Computed values

[transition-state theory on HSE06-D3(BJ)//r²SCAN+rVV10] amorphous Al2O3 with 7.2 OH per nm², Mo(C6H6)2 adsorbed, 1.11 nm² cell (remark: not checked against measurements; a structure isn't fully relaxed; one patch of a glass that a learned potential made; the slab has a lower form): Arrhenius activation energy of molecular desorption (250 °C) = 0.91 eV, log10 of the rate constant of molecular desorption in s⁻¹ (150 °C) = 5.6, log10 of the rate constant of molecular desorption in s⁻¹ (250 °C) = 7.7, log10 of the rate constant of molecular desorption in s⁻¹ (350 °C) = 9.1, log10 of the rate constant of molecular desorption in s⁻¹ (450 °C) = 10.1